DFT results

Crystal  Case  Functional  Result
CHC* on Ru(10-11)  surface cell area 0.93 nm²  rev-vdW-DF2  work function Φ at 4.3 nm⁻² 4.40 eV; mean Bader partial charge summed over each adsorbate, at 4.3 adsorbates per square nanometer -0.73 e; work function Φ at 5.4 nm⁻² 4.32 eV; mean Bader partial charge summed over each adsorbate, at 5.4 adsorbates per square nanometer -0.68 e; work function Φ at 6.5 nm⁻² 4.09 eV; mean Bader partial charge summed over each adsorbate, at 6.5 adsorbates per square nanometer -0.62 e
homogeneous gas reaction HfCl4 + SiF2 → Hf(SiClF2)Cl3 (bond insertion)  -  ωB97X-D3(BJ)  reacting Hf-Cl bond length in reactant 1 2.31 angstrom; Hf-Cl Mayer BO (reacting bond, reactant 1) 1.17; Hirshfeld charge of Hf in the first reactant 0.66 e